First-principles data

PBE+D3(BJ) gives indium incorporated on the tungsten sublattice (site 1 of 2) in trigonal niobium tungsten molybdenum sulfide (NbW₂MoS₈) [P3m1] (1 in 6) a substitution energy of 4.63 eV. PET-MAD-S 1.6 (machine-learned potential) gives lead incorporated on the antimony sublattice in rhombohedral yttrium platinum bismuth antimonide (Y₂Pt₂BiSb) [R3m] (1 in 4) a substitution energy of 1.08 eV. GGA-PBEsol gives Se substituting for P in MnP-type FeP [Pnma] (under +4.5% of biaxial strain in the (001) plane, 1 in 16) a substitution energy of 1.16 eV. GGA-PBEsol gives bismuth incorporated on the tellurium sublattice in rhombohedral Sn₂S₃Te [R3̄m] (1 in 4) a substitution energy of 0.94 eV.